Computed values

1. YbAu4 (C2/m), Li substituting for Au, 1 in 24: r²SCAN energy of substitution -0.51 eV